{"compound": "the reaction Mo(CH2CHCH2)Cp(CO)2* → Mo(cyclo[CCHCHCHCH])(CH2CHCH2)(CO)2* + H* on Mo(110) precovered with 2.9 CH2CHCH2 per nm²", "system": "1.75 nm² cell", "method": "optB88-vdW//rev-vdW-DF2", "remark": "the same calculation in rev-vdW-DF2 missed its lab check on clean surfaces' barriers; the layer rearranges into a higher form than its reference, and a lower one may exist; the search may have missed a lower arrangement of the layer", "energy of the activated complex relative to the reactant in the gas phase [eV]": -1.36, "ETS(covered) − ETS(clean), both relative to the gas phase [eV]": 2.44}
{"compound": "the reaction Ru(PhEt)(chd)* → Ru(PhEt)* + chd* on Ru(0001) precovered with 10.1 H per nm²", "system": "1.59 nm² cell, PhEt: ethylbenzene, chd: 1,3-cyclohexadiene", "method": "RPBE//rev-vdW-DF2", "remark": "the search may have missed a lower arrangement of the layer; only an estimate, as no saddle converged", "energy of the activated complex relative to the reactant in the gas phase [eV]": 3.81}
{"compound": "Cl–H bond scission in HCl* to give Cl* and H* on Si-terminated tetragonal MoSi2(112) in the presence of 9.7 preadsorbed F per nm²", "system": "surface cell area 1.24 nm²", "method": "RPBE//rev-vdW-DF2", "remark": "the surface itself rearranges; may include a further rebuilding of the surface; any barrier to entering the layer is left out", "energy of the activated complex relative to the reactant in the gas phase [eV]": 0.86}
{"compound": "dissociation of adsorbed C2H2 into 2 adsorbed CH on Ir(111) at a B precoverage of 23.3 nm⁻²", "system": "surface cell area 1.03 nm²", "method": "rev-vdW-DF2", "remark": "this method missed its lab check on clean surfaces' barriers; the saddle has no imaginary mode on a rigid slab; the surface itself rearranges; the layer rearranges into a higher form than its reference, and a lower one may exist; the search may have missed a lower arrangement of the layer", "energy of the activated complex relative to the reactant in the gas phase [eV]": -2.74}